At the r2SCAN+D3(BJ) level, Cd replacing Bi (Cd_Bi) in demicheleite-(Br) (bismuth thiobromide) (sublattice concentration 1/8) shows a lattice constant a of 8.352 Å, a lattice constant b of 4.056 Å, a lattice constant c of 9.650 Å, a mean distance from the doped site to its 5 nearest neighbours of 2.770 Å and a change in volume per atom of -0.895 %.
At the PBEsol level, monoclinic Al2GaIn2P5 [Cm] shows a hole mass (harmonic mean over directions) of 0.255 m_e, a shear modulus (Hill average) of 40.73 GPa, a Young's modulus (Hill average) of 104.0 GPa, a Poisson's ratio (Hill average) of 0.277 and a Vickers hardness (empirical estimate) of 6.150 GPa.
At the rigid-ion Morse (force field) level, tetragonal ZnMgO2 [P4/mmm] shows a volume of 9.3 Å³ per atom.
At the revPBE level, the (010) surface of Hf3CN2 [Immm] (9.1 Å film) (remark: doubtful: it includes the strain energy of another functional's geometry) shows a surface energy of 1.38 J/m².